DFT results

electron-induced heterolysis Hf(CF3)Cl3 → HfCl3⁺ + CF3⁻ in the gas phase | ωB97M-V//ωB97X-D3(BJ) (remark: not checked against measurements) | thermochemical threshold energy at 0 K: 9.17 eV
amorphous TiO2 with 4.1 OH per 100 Å² of surface, MoO2Cl2 adsorbed on a full inhibitor layer of butylphosphonic acid (bound by BuPO3H2 + OH* → PC4H10O3* + H2O; 3.4 per nm²), A = 1.46 nm² per cell | transition-state theory on optB88-vdW//r2SCAN+rVV10 (remark: not checked against measurements; one patch of a glass that a learned potential made; with estimated vibrations) | Arrhenius activation energy of molecular desorption (400 °C): 0.68 eV | log10 of the rate constant of molecular desorption in s⁻¹ (250 °C): 11.3 | log10 of the rate constant of molecular desorption in s⁻¹ (400 °C): 12.8
layered hexagonal (held flat) GaN with Zn on 4.17% of the cation sites and Hf on 4.17% of the cation sites, stress-free, one quasi-random Ga44Zn2Hf2N48 cell | r2SCAN+rVV10 (remark: not checked against measurements) | energy relative to the wurtzite phase: 429.3 meV per formula unit
Heusler Ni2ZrSn, r2SCAN lattice parameters and atomic positions | HSE06 + Boltzmann transport with a constant mean free path (remark: the same calculation in r2SCAN missed its lab check) | apparent carrier density from the size of the mean Hall coefficient at 295 K: 1.62 ×10²² cm⁻³ | Hall mobility at 295 K per nm of mean free path: 2.45 cm²/(V s)
the reaction cyclo[C(CHCH3)CHCHCHCH]* → cyclo[C(CHCH2)CHCHCHCH]* + H* on Ni-terminated δ-Ni2Si(100) (axes b < a < c) | harmonic transition-state theory on rev-vdW-DF2 (remark: this method missed its lab check on barriers) | log10 of the forward rate constant in s⁻¹ (200 °C): 5.9 | log10 of the forward rate constant in s⁻¹ (300 °C): 7.1 | log10 of the forward rate constant in s⁻¹ (400 °C): 8.0 | log10 of the backward rate constant in s⁻¹ (300 °C, per site at unit coverages): 7.7 | log10 of the reaction probability per collision from the gas (300 °C): 0.0
amorphous InGaZnO4 with a low mass density of 5.24 g cm⁻³, In atom (bonded to 5 O; 3.92 Å from the defect) at an O vacancy (charge +2; the missing O was bonded to 2 Ga and 1 Zn; nearest metals Zn at 2.3 Å, Ga at 2.5 Å, Ga at 2.7 Å, In at 3.3 Å and Ga at 3.8 Å) | HSE06 on r2SCAN geometries (remark: such values missed their lab check, which had only other elements; a learned potential made the glass; includes a lasting rearrangement of the glass) | quadrupole coupling C_Q of ¹¹⁵In: 287 MHz
aqueous cleavage of the P-O bond of [PH(O)2-OPH(O)2]²⁻ by water, microsolvated by 3 additional waters, in pure water, associative channel | PBE0-D3(BJ)/SMD//B3LYP-D4 (remark: this method missed its lab check; continuum solvation is poor at so high a charge) | Gibbs energy barrier at 25 °C (largest rise from the reactants or any minimum reached first): 129.2 kJ/mol | log10 of the Eyring rate per bond in s⁻¹ (25 °C, in pure water): -9.8
the reaction CHCOH* → COH* + CH* on Rh(111) | harmonic transition-state theory on optB88-vdW//rev-vdW-DF2 (remark: the same calculation in rev-vdW-DF2 missed its lab check on barriers; no saddle, as the path falls straight to the products) | log10 of the forward rate constant in s⁻¹ (200 °C): 7.8 | log10 of the forward rate constant in s⁻¹ (300 °C): 8.6 | log10 of the forward rate constant in s⁻¹ (400 °C): 9.2 | log10 of the backward rate constant in s⁻¹ (300 °C, per site at unit coverages): 3.1 | log10 of the reaction probability per collision from the gas (300 °C): 0.0